First-principles data

silicon(IV) oxide (SiO2) (#166), element: O by r²SCAN, with a core hole -> average O 1s core-electron binding energy (CEBE) in the core-hole approach 529.91 eV, largest O 1s core-level shift between any two sites 0.04 eV